Simulation summary

Formula  Symmetry  System  Method  Result
Pb2HfSnO6  I4/m, No. 87  (100) in-plane biaxial strain of +1.6%, no out-of-plane cell relaxation  DFT-PBEsol  mean distance to the nearest neighbour 2.198 Å; shortest distance from Pb to its first shell of neighbours 2.670 Å; longest distance from Pb to its first shell of neighbours 3.209 Å
In2Hf2O7  C2/m, No. 12  constrained to the In2Ge2O7 lattice  DFT-PBEsol  mean distance to the nearest neighbour 1.941 Å; mean distance from the Hf site to its 4 nearest neighbours 1.922 Å
GeSi2N4  Pm, No. 6  uniaxial strain ∥ [001]: +1.6%, transverse dimensions constant  DFT-PBEsol  mean distance to the nearest neighbour 1.763 Å; shortest distance from Ge to its first shell of neighbours 1.799 Å; longest distance from Ge to its first shell of neighbours 1.850 Å
NbSnSe2Te2  -  nanosheet, +2.4% in-plane biaxial strain  DFT-PBE  mean distance to the nearest neighbour 2.705 Å; height between the outermost atoms 3.193 Å; shortest distance from Se to its first shell of neighbours 2.481 Å; longest distance from Se to its first shell of neighbours 2.569 Å
InGaSe2  -  sheet, +2% biaxial strain in its plane  DFT-PBEsol  mean distance to the nearest neighbour 2.528 Å; height between the outermost atoms 5.202 Å; shortest distance from Ga to its first shell of neighbours 2.475 Å; longest distance from Ga to its first shell of neighbours 2.511 Å
NaNCO  R3m  +2.4% uniaxial strain along [0001], other dimensions held  DFT-PBE  mean distance to the nearest neighbour 1.528 Å; shortest distance from N to its first shell of neighbours 1.195 Å; longest distance from N to its first shell of neighbours 1.195 Å
CdSnTe2  Cmmm, No. 65  +4.5% [010]/[001] shear strain  DFT-PBE  mean distance to the nearest neighbour 3.083 Å; shortest distance from Cd to its first shell of neighbours 3.040 Å; longest distance from Cd to its first shell of neighbours 3.125 Å
MoNi3  Pmmn  +1.5% shear strain between [010] and [001]  DFT-PBEsol  mean distance to the nearest neighbour 2.475 Å; shortest distance from Ni to its first shell of neighbours 2.468 Å; longest distance from Ni to its first shell of neighbours 2.566 Å